DFT results

Task: estimate the G0W0 from HSE06 result for ScVO3 (R-3) (start: HSE06).
Answer: band gap by G0W0 from HSE06 3.16 eV, least direct gap within one spin by G0W0 from HSE06 3.22 eV, splitting of the conduction edge between the spins by G0W0 from HSE06 0.84 eV and splitting of the valence edge between the spins by G0W0 from HSE06 2.67 eV

Q: What does r2SCAN give for Dy3Co6Sn5 (Immm) (remark: 4f moments left out)?
A: The largest atomic moment is 1.89 μB, the magnetisation is 0.00 T, the size of the spin polarisation at Fermi level is 0.00 % and the lead of parallel spins over the best other order is -39 meV per magnetic atom.